Simulation summary

[HSE06 hybrid DFT] Sc4AlInN6 (Cmmm, No. 65): calculated minimum direct energy gap = 1.581 eV
[DFT (PBE)] Rb2SnF6 (P-3m1, No. 164): calculated minimum direct energy gap = 5.359 eV
[PBE0@PBE] t-HfO2: calculated minimum direct energy gap = 7.276 eV; vs measured: HfO2 (phase not stated): smallest direct gap 5.9 eV
[PBE0@PBE] (11-20) RbO3Br surface (R3m, No. 160), film thickness 9.2 Å: calculated minimum direct energy gap = 6.581 eV